DFT results

We ran SevenNet-0 (machine-learned potential) on Ir2ZnSi (P4/mmm) and found that its polycrystalline shear modulus in the Voigt-Reuss-Hill approximation is 47.52 GPa, its VRH-averaged elastic modulus E is 135.1 GPa, its single-crystal elastic constant C11 is 336.9 GPa, its single-crystal elastic constant C12 is 226.2 GPa, its single-crystal elastic constant C13 is 273.4 GPa and its single-crystal elastic constant C33 is 393.7 GPa. When YHfZn2 (P4/mmm, tetragonal) is calculated with SevenNet-0 (machine-learned potential), the polycrystalline shear modulus in the Voigt-Reuss-Hill approximation is 18.42 GPa, the VRH-averaged elastic modulus E is 51.56 GPa, the single-crystal elastic constant C11 is 108.1 GPa, the single-crystal elastic constant C12 is 80.24 GPa, the single-crystal elastic constant C13 is 77.74 GPa and the single-crystal elastic constant C33 is 89.27 GPa.